Calculated properties

formula; system; method; remark; ε_∞ along a; high-frequency dielectric constant along b; ε_∞ (E ∥ c)
rock-salt MgO with 4 Be for Mg in 16 formula units; one quasi-random cell, (111) film at +1% biaxial strain, space group P1, pseudocubic axes a ≤ b ≤ c; PBEsol; "the same calculation in PBEsol on the r2SCAN+rVV10 structure missed its lab check; for one orientation of the dopants"; 3.19; 3.20; 3.19
a (100) superlattice of anatase TiO2 and GeO2; 1 and 1 cation planes in turn, stress-free, space group P21/m, the ideal anatase cell's axes; PBEsol on r2SCAN+rVV10 geometries; this method missed its lab check; 5.34; 5.40; 5.14
anatase cell of 8 TiO2 units with 4 of its titanium atoms replaced by zirconium; one special quasirandom structure, stress-free, space group P21, axes of the ideal anatase cell ordered a ≤ b; PBEsol; the same calculation in PBEsol on the r2SCAN+rVV10 structure missed its lab check; 5.54; 5.54; 5.12
Al/P co-substituted rutile TiO2 (1 Al and 1 P per 16 f.u., each replacing one Ti); lowest-energy configuration found, relaxed to zero stress, space group P1, parent rutile axes with a ≤ b; PBEsol; "the same calculation in PBEsol on the r2SCAN+rVV10 structure missed its lab check; the rutile cell can't hold a distortion that may lower it"; 6.21; 6.27; 7.48
Al/Ta co-substituted rutile TiO2 (1 Al and 1 Ta per 8 f.u., each replacing one Ti); lowest-energy arrangement considered, (101) film with in-plane lattice parameters fixed to those of IrO2, SG P1, axes as in ideal rutile; PBEsol; "the same calculation in PBEsol on the r2SCAN+rVV10 structure missed its lab check; for one orientation of the dopants"; 6.62; 6.40; 7.49
rutile TiO2 with 1 Ti replaced by W and 2 O by N in a supercell of 8 formula units; most stable ordering identified (Cm), optimized at zero stress, undistorted rutile axes labeled so that a ≤ b; LDA; the same calculation in PBEsol on the r2SCAN+rVV10 structure missed its lab check; 8.25; 8.25; 9.44
SrTiO3 (perovskite, 4 f.u. cell, 1 Hf in place of Ti); (001) layer biaxially strained by 0%, P1 space group, pseudocubic a axis no longer than b; LDA; "the same calculation in PBEsol on the r2SCAN+rVV10 structure missed its lab check; for one orientation of the dopants; its symmetry isn't settled"; 5.62; 5.65; 5.56
Ruddlesden-Popper Sr2TiO4 with 1 Ba for Sr in 4 formula units; stress-free, space group P4mm, the ideal Ruddlesden-Popper cell's axes a ≤ b; PBEsol; the same calculation in PBEsol on the r2SCAN+rVV10 structure missed its lab check; 5.16; 5.16; 4.87
perovskite phase of DyAlO3; orthorhombic Pnma, fully relaxed, pseudocubic setting with a ≤ b ≤ c; LDA; the same calculation in PBEsol on the r2SCAN+rVV10 structure missed its lab check; 4.07; 4.20; 4.20
rutile TiO2 with 1 Mg_Ti and 1 V_O per 8-f.u. cell; lowest-energy arrangement considered, (101) film with in-plane lattice parameters fixed to those of RuO2, SG P1, axes as in ideal rutile; LDA; "the same calculation in PBEsol on the r2SCAN+rVV10 structure missed its lab check; for one orientation of the dopants"; 6.29; 6.11; 6.92
perovskite SrTiO3 with 6 Ba for Sr in 8 formula units; one quasi-random cell, stress-free, space group Cm, pseudocubic axes a ≤ b ≤ c; PBEsol; the same calculation in PBEsol on the r2SCAN+rVV10 structure missed its lab check; 6.11; 6.05; 6.05
perovskite-type SrTiO3 in which tantalum replaces 1 of the titanium atoms and nitrogen replaces 1 of the oxygen atoms in 8 formula units; lowest-energy configuration found, zero stress, space group P1, pseudocubic axes with a ≤ b ≤ c; LDA; the same calculation in PBEsol on the r2SCAN+rVV10 structure missed its lab check; 6.25; 6.25; 6.67
hafnium-alloyed rutile TiO2 containing 1 Hf in place of Ti per 8 formula units; epitaxial (110) film, -2% misfit strain, C2/m phase, ideal rutile frame with a ≤ b; LDA; "the same calculation in PBEsol on the r2SCAN+rVV10 structure missed its lab check; for one orientation of the dopants"; 6.94; 6.94; 8.12
SrTiO3/SrHfO3 superlattice (perovskite structure, (110) orientation); (m, n) = (1, 1) cation planes, stress σ = 0, SG P21, a_pc ≤ b_pc; PBEsol on r2SCAN+rVV10 geometries; this method missed its lab check; 5.07; 5.09; 4.78
SrTiO3 (perovskite, 8 f.u. cell, 1 Ce in place of Ti); stress-free, space group R3, pseudocubic axes a ≤ b ≤ c; LDA; the same calculation in PBEsol on the r2SCAN+rVV10 structure missed its lab check; 5.74; 5.74; 5.74
anatase TiO2:Zn,W (1 Zn and 1 W at Ti sites, 8-formula-unit cell); most stable configuration found, cell and ions fully relaxed, P-42m symmetry, ideal anatase axes (a ≤ b); PBEsol on r2SCAN+rVV10 geometries; this method missed its lab check; 6.52; 6.52; 5.92
Nd/Ta co-substituted rutile TiO2 (1 Nd and 1 Ta per 8 f.u., each replacing one Ti); lowest-energy configuration found, relaxed to zero stress, space group P1, parent rutile axes with a ≤ b; PBEsol on r2SCAN+rVV10 geometries; "this method missed its lab check; functionals give different forms of the rutile cell"; 6.05; 6.02; 7.05
perovskite CaTiO3 with 1 Y and 1 Nb both substituting for Ti per 8 formula units; lowest-energy configuration found, zero stress, space group P1, pseudocubic axes with a ≤ b ≤ c; PBEsol on r2SCAN+rVV10 geometries; this method missed its lab check; 5.65; 5.61; 5.46
Ruddlesden-Popper phase Ba4Hf3O10; I4/mmm, zero stress, ideal RP cell axes, a ≤ b; LDA; "the same calculation in PBEsol on the r2SCAN+rVV10 structure missed its lab check; its symmetry isn't settled"; 4.59; 4.59; 4.64
perovskite phase of SrHfO3; biaxially strained (001) film, ε = -2%, space group P21/m, pseudo-cubic frame with a ≤ b; LDA; the same calculation in PBEsol on the r2SCAN+rVV10 structure missed its lab check; 4.47; 4.45; 4.51
coherent rutile TiO2/SiO2 multilayer with periodic (001) stacking; 1 and 3 cation planes in turn, stress-free, space group Cmmm, the ideal rutile cell's axes a ≤ b; LDA; the same calculation in PBEsol on the r2SCAN+rVV10 structure missed its lab check; 4.35; 4.35; 4.89
Al/Nb co-substituted Sr3Ti2O7 (Ruddlesden-Popper phase, 1 Al and 1 Nb replacing Ti in 2 f.u.); lowest arrangement found, stress-free, space group Amm2, the ideal Ruddlesden-Popper cell's axes a ≤ b; PBEsol on r2SCAN+rVV10 geometries; this method missed its lab check; 5.01; 5.01; 4.77
Al/Sb co-substituted rutile TiO2 (2 Al and 2 Sb per 8 f.u., each replacing one Ti); lowest arrangement found, stress-free, space group Cmmm, the ideal rutile cell's axes a ≤ b; LDA; the same calculation in PBEsol on the r2SCAN+rVV10 structure missed its lab check; 5.12; 5.12; 6.31
SrZrO3 (perovskite, 8 f.u. cell, 2 Ba in place of Sr); one quasirandom cell at its zero-stress lattice parameters, P21/m space group, pseudocubic axes ordered a ≤ b ≤ c; LDA; the same calculation in PBEsol on the r2SCAN+rVV10 structure missed its lab check; 4.72; 4.73; 4.77